1. Bi2Sb2S3Se3 (R3m), uniaxial [1-100] strain of +1.5%, laterally clamped: revPBE+D3 average electron effective mass 0.20 m₀
2. MgHgZn3Te5 (R3m): DFT (PBE) average electron effective mass 0.05 m₀